ωB97M-V//ωB97X-D3(BJ) gives the gas-phase dissociative electron attachment e⁻ + LaCl3(NCMe) → LaCl2(NCMe)⁻ + Cl (NCMe: acetonitrile) (remark: not checked against measurements) a 0 K thermochemical threshold energy of 3.25 eV.
ωB97M-V//ωB97X-D3(BJ) gives the gas-phase dissociative ionization e⁻ + InHMe → InMe⁺ + H + 2 e⁻ (remark: not checked against measurements) a 0 K thermochemical threshold energy of 8.82 eV.
PBE0-D3(BJ)//ωB97X-D3(BJ) gives the gas-phase dissociative ionization e⁻ + Ru(allyl)(cod) → Ru(cod)⁺ + allyl + 2 e⁻ (cod: 1,5-cyclooctadiene) (remark: not checked against measurements) a 0 K thermochemical threshold energy of 8.79 eV.
ωB97M-V//ωB97X-D3(BJ) predicts that the gas-phase dissociative ionization e⁻ + Zn(Me-amd)2 → Zn(Me-amd) + Me-amd⁺ (rearranged) + 2 e⁻ (Me-amd: N,N'-dimethylacetamidinato) (remark: not checked against measurements) has a 0 K thermochemical threshold energy of 11.89 eV.
ωB97M-V//ωB97X-D3(BJ) predicts that the gas-phase dissociative ionization e⁻ + Ga(acac) → Ga⁺ + acac + 2 e⁻ (acac: acetylacetonato) (remark: not checked against measurements) has a 0 K thermochemical threshold energy of 10.20 eV.
PBE0-D3(BJ)//ωB97X-D3(BJ) gives GeH3⁻ formation by electron attachment to gas-phase GeH4 with loss of a neutral hydrogen atom (remark: not checked against measurements) a 0 K thermochemical threshold energy of 1.88 eV.
PBE0-D3(BJ)//ωB97X-D3(BJ) predicts that the TiCl3⁺ + NH3 + 2e⁻ channel in electron ionization of gas-phase TiCl3(NH3) (remark: not checked against measurements) has a 0 K thermochemical threshold energy of 10.25 eV.
B2GP-PLYP-D3(BJ)//ωB97X-D3(BJ) predicts that the gas-phase dissociative ionization e⁻ + ScCl2(SMe) → ScCl(SMe)⁺ + Cl + 2 e⁻ (remark: not checked against measurements) has a 0 K thermochemical threshold energy of 11.78 eV.
CCSD(T)//ωB97X-D3(BJ) gives dissociative electron ionisation of an isolated CBr2I2 molecule into CBr2I⁺, atomic iodine and 2 outgoing electrons a 0 K thermochemical threshold energy of 9.30 eV.
CCSD(T)//ωB97X-D3(BJ) predicts that the gas-phase ion-pair formation e⁻ + BH2(vinyl) → BH2⁺ + C2H3⁻ + e⁻ (remark: not checked against measurements) has a 0 K thermochemical threshold energy of 12.53 eV.
ωB97M-V//ωB97X-D3(BJ) gives the gas-phase ion-pair formation e⁻ + Rh(hfac)(C2H4) → Rh(C2H4)⁺ + hfac⁻ + e⁻ (hfac: hexafluoroacetylacetonato) (remark: not checked against measurements) a 0 K thermochemical threshold energy of 6.72 eV.
ωB97M-V//ωB97X-D3(BJ) predicts that the gas-phase ion-pair formation e⁻ + RhCp(PF3) → Rh(PF3)⁺ + Cp⁻ + e⁻ (remark: not checked against measurements; a ground state's spin is unsure) has a 0 K thermochemical threshold energy of 8.76 eV.
ωB97M-V//ωB97X-D3(BJ) gives the gas-phase dissociative electron attachment e⁻ + BH2(OEt) → BH(OEt) + H⁻ (remark: not checked against measurements) a 0 K thermochemical threshold energy of 3.71 eV.
r²SCAN-D4//ωB97X-D3(BJ) gives the gas-phase ion-pair dissociation e⁻ + TaCl5 → TaCl4⁺ + Cl⁻ + e⁻ (remark: not checked against measurements) a 0 K thermochemical threshold energy of 7.22 eV.
ωB97M-V//ωB97X-D3(BJ) predicts that the gas-phase dissociative electron attachment e⁻ + Zn(EtCp)2 → Zn(EtCp) + EtCp⁻ (remark: not checked against measurements) has a 0 K thermochemical threshold energy of 0.88 eV.
r²SCAN-D4//ωB97X-D3(BJ) predicts that the gas-phase ion-pair formation e⁻ + SiHBrI → SiHI⁺ + Br⁻ + e⁻ (remark: not checked against measurements) has a 0 K thermochemical threshold energy of 8.19 eV.
B2GP-PLYP-D3(BJ)//ωB97X-D3(BJ) gives the gas-phase dissociative electron attachment e⁻ + SiH2(iBu) → SiH2⁻ + iBu (remark: not checked against measurements) a 0 K thermochemical threshold energy of 1.64 eV.
PBE0-D3(BJ)//ωB97X-D3(BJ) predicts that the gas-phase dissociative ionization e⁻ + SiH2(NMe2) → SiH(NMe2) + H⁺ + 2 e⁻ (remark: not checked against measurements) has a 0 K thermochemical threshold energy of 15.86 eV.
CCSD(T)//ωB97X-D3(BJ) gives dissociative electron ionisation of an isolated GeF2(OH)2 molecule into GeF(OH)2⁺, atomic fluorine and 2 outgoing electrons (remark: not checked against measurements) a 0 K thermochemical threshold energy of 13.90 eV.
PBE0-D3(BJ)//ωB97X-D3(BJ) gives the gas-phase dissociative ionization e⁻ + Ni(EtCp)F → Ni(EtCp)⁺ + F + 2 e⁻ (remark: not checked against measurements; a ground state's spin is unsure) a 0 K thermochemical threshold energy of 11.74 eV.
CCSD(T)//ωB97X-D3(BJ) gives the gas-phase dissociative ionization e⁻ + InMe2F → InMeF⁺ + CH3 + 2 e⁻ (remark: not checked against measurements) a 0 K thermochemical threshold energy of 9.88 eV.
r²SCAN-D4//ωB97X-D3(BJ) predicts that the gas-phase dissociative electron attachment e⁻ + MgCl(OSiMe3) → Mg(OSiMe3)⁻ + Cl (remark: not checked against measurements) has a 0 K thermochemical threshold energy of 3.44 eV.
r²SCAN-D4//ωB97X-D3(BJ) gives the gas-phase dissociative ionization e⁻ + TiCl(OEt) → Ti(OEt) + Cl⁺ + 2 e⁻ (remark: not checked against measurements; a ground state's spin is unsure) a 0 K thermochemical threshold energy of 18.33 eV.
CCSD(T)//ωB97X-D3(BJ) gives the gas-phase dissociative electron attachment e⁻ + SiMe3(OH) → SiMe3 + OH⁻ (remark: not checked against measurements) a 0 K thermochemical threshold energy of 3.84 eV.